With SCAN, we obtain for VIrAl2 [P4/mmm] a density of states within about 0.2 eV of the Fermi level of 0.677 states/eV per atom and a mean Fermi velocity of 4.004 10⁵ m/s.

Calculations on Si$_4$Ge$_3$Sn [Cm] with GFN1-xTB (tight binding) yield a density of states within about 0.2 eV of the Fermi level of 0.053 states/eV per atom.

Calculations on the Mn-In compound MnIn [P6/mmm] (+2% uniaxial deformation along [11$\bar{2}$0], cell otherwise fixed) with hybrid DFT (HSE06) yield a density of states within about 0.2 eV of the Fermi level of 0.436 states/eV per atom, a spin polarisation near the Fermi level of -24.40 %, a largest spin moment on one atom of 4.311 μB, an energy relative to the unstrained cell of 2.371 meV/atom and a uniaxial stress, positive in tension of 1.485 GPa.

With optPBE-vdW, we obtain for the La-In-Al compound La$_3$In$_2$Al [P$\bar{3}$m1] a density of states within about 0.2 eV of the Fermi level of 0.544 states/eV per atom.

Calculations on the magnesium iron fluoride MgFeF$_6$ [R$\bar{3}$] with OFR2 yield a density of states within about 0.2 eV of the Fermi level of 0.609 states/eV per atom, a spin polarisation near the Fermi level of 100 % and a largest spin moment on one atom of 3.287 μB.

With DFT-PBEsol, we obtain for NiPd5GeSi2 [Amm2] a density of states within about 0.2 eV of the Fermi level of 0.214 states/eV per atom, a shear modulus (Hill average) of 49.89 GPa, a Young's modulus (Hill average) of 137.7 GPa, a Poisson's ratio (Hill average) of 0.380, a longitudinal speed of sound in a polycrystal of 5.154 km/s and a transverse speed of sound in a polycrystal of 2.270 km/s.

With DFT-PBEsol, we obtain for Co$_2$SiGe$_2$ [P$\bar{3}$m1] a density of states within about 0.2 eV of the Fermi level of 0.496 states/eV per atom.

With MVS, we obtain for YRu2RhB2 [Cmmm] a density of states within about 0.2 eV of the Fermi level of 0.527 states/eV per atom.

Calculations on the iridium boride IrB [Cmcm] with WC yield a density of states within about 0.2 eV of the Fermi level of 0.119 states/eV per atom.

Calculations on Hg$_2$Ge$_2$Sb$_3$As [C2] with DFT (LDA) yield a density of states within about 0.2 eV of the Fermi level of 0.054 states/eV per atom.

Calculations on the Ca-Ag compound Ca$_2$Ag [I4/mmm] with WC yield a density of states within about 0.2 eV of the Fermi level of 0.885 states/eV per atom and a mean Fermi velocity of 4.274 10⁵ m/s.

Calculations on the titanium vanadium carbide TiVC [Pmn2$_1$] with DFT-PBEsol yield a density of states within about 0.2 eV of the Fermi level of 0.534 states/eV per atom, a shear modulus (Hill average) of 124.2 GPa, a Young's modulus (Hill average) of 314.9 GPa, a Drude plasma energy (mean over directions) of 3.296 eV, a resistivity times mean free path, ρλ (mean over directions) of 14.37 10⁻¹⁶ Ω m² and a Poisson's ratio (Hill average) of 0.268.